Simulation summary

According to GGA-PBE, ordered In0.25Sc0.5Ga0.25N (space group No. 119) (strained +4.5% in shear between [100] and [001]) has an electron effective mass m* of 0.26 m₀.

According to GGA-PBEsol, ZrO2 (space group No. 60) has an electron effective mass m* of 1.52 m₀.